First-principles data

According to PBEsol at r2SCAN's lattice, Cd on Ga's site next to O on P's site in zinc-blende GaP (F-43m) (charge 0, C3v symmetry) has a mean O–Ga distance over 3 neighbors of the defect O atom in a 64-site cell with one k-point of 2.069 Å.